Within HSE06, a nearest-neighbor Cr_i–B_Si pair in c-Si (charge +1, spin 2, about Cs symmetry, nucleus: Si with 4 Si at 2.35 to 2.36 Å, 4.81 Å from the atom with the most spin, mean of 3 alike) is found to have a site spin magnetisation (Voronoi-cell integration) of 0.018 electrons, a s-orbital spin population in the atom's PAW sphere of 0.002 electrons, a local p-channel spin population (PAW-sphere projection) of 0.005 electrons and an atomic d spin population ρd (PAW sphere) of 0.001 electrons.
Within DD-PBE0 on HSE06 geometries, a nearest-neighbor H_i–Si_C pair in 4H-CSi (4H polytype, charge 0, spin 1/2, on the hexagonal site of C, about Cs symmetry, nucleus: Si with 1 H at 1.84 Å, 3 C at 1.87 to 1.88 Å and 1 Si at 2.18 Å, 1.84 Å from the atom with the most spin) (remark: this charge is never the stable one) is found to have a site spin magnetisation (Voronoi-cell integration) of 0.099 electrons.
A nearest-neighbor Mg_Si–C_Si pair in α-quartz O2Si (space group No. 154) (charge -1, spin 1/2, about C1 symmetry, nucleus: C with 3 O at 1.21 to 1.32 Å, part of the defect, 2.55 Å from the atom with the most spin) was studied in r2SCAN on HSE06 geometries, where its site spin magnetisation (Voronoi-cell integration) equals -0.001 electrons.
Within HSE06, a nearest-neighbor O_i–Si_Hf pair in baddeleyite-type HfO2 (charge -1, spin 1/2, about C1 symmetry, nucleus: Hf with 7 O at 2.06 to 2.20 Å, 2.14 Å from the atom with the most spin) (remark: this charge is never the stable one) is found to have a site spin magnetisation (Voronoi-cell integration) of -0.001 electrons and an atomic d spin population ρd (PAW sphere) of -0.002 electrons.
Ta_i in β-N4Si3 (space group No. 176) (charge 0, spin 1/2, about S6 symmetry, nucleus: Si with 4 N at 1.74 to 1.76 Å, 2.76 Å from the atom with the most spin, mean of 6 alike) was studied in PBEsol on HSE06 geometries, where its site spin magnetisation (Voronoi-cell integration) equals 0.001 electrons.